DFT results

HSEsol run on Ag3Rh3Co6Al4 [Cm] (remark: doubtful: it includes the strain energy of another functional's geometry) finished: energy of mixing from Rh3Co3Al2 and Ag3Co3Al2 in the Pm structure = 60.72 meV/atom